DFT results

Q: What does CHGNet 0.3.0 (machine-learned potential) give for antifluorite Rb2O?
A: The GH is 2.70 GPa, the polycrystalline Young's modulus (Hill) is 7.98 GPa, the elastic stiffness c11 is 67.75 GPa, the elastic stiffness c12 is 45.79 GPa, the elastic stiffness c44 is 0.46 GPa and the Poisson's ratio (Voigt–Reuss–Hill average) is 0.475.

Task: estimate the PET-MAD-S 1.6 (machine-learned potential) result for MoNbCN (No. 156) (remark: without LO-TO splitting).
Answer: maximum zone-center phonon frequency (no LO-TO splitting) 694 1/cm